First-principles data

DFT-r2SCAN predicts that dissolved Na in NbC [Fm-3m] (rich limits set by the pure elements or spontaneous vacancies, ignoring other compounds) (remark: not checked against measurements; this route is in doubt) has an activation energy for interstitial diffusion at equilibrium under Nb-rich conditions, referenced to the most stable site of 8.37 eV and an activation energy for interstitial diffusion at equilibrium under C-rich conditions, referenced to the most stable site of 8.43 eV.

optB86b-vdW on r2SCAN geometries gives Si on Hf's site in HfC [Fm-3m] (rich limits set by the pure elements or spontaneous vacancies, ignoring other compounds) (remark: not checked against measurements) a Si impurity formation energy in the Hf-rich limit, referenced to bulk Si of 4.88 eV and a Si impurity formation energy in the C-rich limit, referenced to bulk Si of 3.46 eV.

DFT-r2SCAN gives C diffusion along the coincidence interface of Mo(110) with bcc Ta(110) (matched at 9:8 surface cells, rotated by 19.5°, Ta strained by 1.1% and 1.1%) (remark: this method missed its lab check; an idealized interface; an atom of the conductor has entered the other material) an energy of C in the substitutional position above its ground-state configuration there of 1.05 eV.

DFT-r2SCAN gives C trapped at a vacancy of Si in NiSi [Pnma] (C next to 5 Ni) (remark: rough, from a coarse k-mesh) a V_rel of -5.2 Å³.

G0W0@ωB97X-D3(BJ)//ωB97X-D3(BJ) gives gaseous SbH2Br (name: bromodihydridoantimony) a BE of occupied level 1 (levels counted from the highest, degeneracies grouped) of 9.8 eV.

r2SCAN+rVV10 predicts that the reaction I(g) → I(surface) on initially clean W(110) after adsorption of 1.2 I atoms per nm² (0.85 nm² cell) (remark: this method missed its lab check) has an integral reaction energy at this coverage, averaged from zero coverage of -3.80 eV.

r2SCAN+rVV10 predicts that a surface N atom (bonded to 4 Ta, and to B of the adsorbate; 0.3 Å above the adsorbate-free surface's top heavy atom) beside intact adsorbed BF3 on clean c-TaN(100) with a distorted structure (coverage 0.65 per nm²) (remark: the thin slab distorts; the surface is metastable, as it has a lower form) has a distance from N to its nearest bonded Ta neighbour of 2.20 Å, a length of the longest nitrogen–tantalum bond of 2.34 Å and a bond length between surface N and adsorbate B of 1.50 Å.

HSE06 (partly with r2SCAN force constants) + T-matrix predicts that Ga on Sn's site in rutile SnO2 [P42/mnm] (charge +1) (remark: not checked against measurements; the defect's scattering is probably a little low; a charged defect's resonance can depend on the cell's size) has a first (lowest) phonon-scattering resonance frequency, from phase shifts, whether sharp or broad of 4.2 THz.

r2SCAN+rVV10 gives S diffusion along the coincidence interface of Cu(111) with two sheets of graphene (matched at 12:13 surface cells, rotated by 16.1°, graphene strained by -1.5% and -1.5%) (remark: the same calculation in r2SCAN missed its lab check; an idealized interface) a migration energy of the S–vacancy pair on Cu sites along [-101] of 0.51 eV, a migration energy of the S–vacancy pair on Cu sites along [1-21] of 0.51 eV, an E_m of the S interstitial/interstitialcy along [-101] of 0.16 eV and an E_m of the S interstitial/interstitialcy along [1-21] of 0.16 eV.

transition-state theory with Eckart tunneling on CCSD(T)//ωB97X-D3(BJ) predicts that the gas-phase formation of SiH4 and HBr from SiH3Br and H2 by protonolysis (remark: the same calculation in ωB97M-V missed its lab check on rates; its basis overbinds saddles with such heavy atoms, so the barrier is probably too low) has a log₁₀ of the rate coefficient in cm³ molecule⁻¹ s⁻¹ at 100 °C in the high-pressure limit of -43.8, a log₁₀ of the rate coefficient in cm³ molecule⁻¹ s⁻¹ at 200 °C in the high-pressure limit of -36.9, a log₁₀ of the rate coefficient in cm³ molecule⁻¹ s⁻¹ at 300 °C in the high-pressure limit of -32.4 and a log₁₀ of the rate coefficient in cm³ molecule⁻¹ s⁻¹ at 400 °C in the high-pressure limit of -29.3.

optB86b-vdW on r2SCAN geometries predicts that dissolved Hf in RuTi [Pm-3m] (rich limits set by the pure elements or spontaneous vacancies, ignoring other compounds) (remark: the same calculation in r2SCAN missed its lab check; may not be converged with the cell's size; this route is in doubt) has an equilibrium E_a for Ru-vacancy-assisted diffusion from the ground-state site, Ru-rich of 10.17 eV and a Ti-rich equilibrium activation enthalpy of diffusion via V_Ru, with its most stable site as the zero of energy of 5.58 eV.

B3LYP-D4/C-PCM predicts that the first transition state in the aqueous cleavage of the Si-O bond of SiF3-OGa(OH)2(H2O) (a cluster model of a silicate of Ga) by F⁻ (3 further explicit waters, etchant at 1 mol/L, associative path; at this point: Si-F forms) has an interatomic distance r(Si-O) for the bond to the departing group of 1.573 Å, an imaginary frequency (absolute value) of 86 cm⁻¹, a silicon–fluorine separation along the forming bond of 2.446 Å and an angle θ between the incipient bond and the bond to the leaving group (LG) of 84 °.

r2SCAN molecular dynamics predicts that the recoil ejection of Hf from the surface of hydroxylated monoclinic HfO2(001), with 7.6 bridging OH per nm², then modified (OH replaced by F: 5.7 per nm²) (kick along the outward normal to the Hf atom, which has 4 Hf-O and 2 Hf-F bonds to the surface and lies 1.16 Å below the highest atom, 1.06 nm² cell at 0 K, one trajectory after a recoil of 21.52 eV, the departing fragment being the kicked atoms with any ligands that hung on them, less any that have broken away) (remark: may be off, as the trajectory didn't conserve energy well) has a rise of the leaving fragment at t = 11.8 fs of 0.56 Å, a rise of the leaving fragment at t = 22.3 fs of 1.01 Å, a rise of the leaving fragment at t = 35.8 fs of 1.54 Å, a rise of the leaving fragment at t = 49.3 fs of 2.02 Å, a rise of the leaving fragment at t = 65.8 fs of 2.54 Å and a rise of the leaving fragment at t = 85.3 fs of 3.02 Å.

ωB97M-V/SMD//B3LYP-D4 gives the transition state in the aqueous cleavage of the Si-O bond of Si(C2H5)(CH3)2-OSiH3 (a cluster model of a silylated oxide or low-k film) by water (3 further explicit waters, in pure water, direct path with no adduct; at this point: Si-O forms and Si-O breaks) a Wiberg bond index of the Si–O bond to the leaving group of 0.09, a charge of the central Si in Knizia's intrinsic atomic orbital scheme of 1.53 e, a charge of the departing O atom in the intrinsic atomic orbital basis of -1.11 e and a Wiberg bond order (WBO) of the forming silicon–oxygen bond of 0.51.

DFT-HSE06 gives a titanium-for-hafnium substitution paired with an aluminum-for-silicon substitution (Ti_Hf–Al_Si) in HfO4Si [#141] (charge +2, spin 3/2, about C1 symmetry, nucleus: O with 1 Al at 1.79 Å and 1 Ti at 1.97 Å, 2.81 Å from the atom with the most spin) a ¹⁷O A-tensor eigenvalue of smallest magnitude of 3.74 MHz, an oxygen-17 hyperfine interaction tensor eigenvalue with the middle absolute value of 11.7 MHz, a ¹⁷O A-tensor eigenvalue of largest magnitude of -90.1 MHz and a core-polarization contribution to the ¹⁷O isotropic hyperfine coupling constant of 31.9 MHz.

r2SCAN+rVV10//rev-vdW-DF2 gives splitting of Mo(CH2CHCH2)3(CH2CHCH)* into Mo(CH2CHCH2)3* and CH2CHCH* on the (110) face of molybdenum with preadsorbed oxygen at 9.1 × 10¹⁴ cm⁻² (1.75 nm² cell) (remark: the same calculation in rev-vdW-DF2 missed its lab check on clean surfaces' barriers) a barrier height from the adsorbed reactant to the transition state of 0.50 eV and a reverse activation energy relative to the separately adsorbed products of 1.43 eV.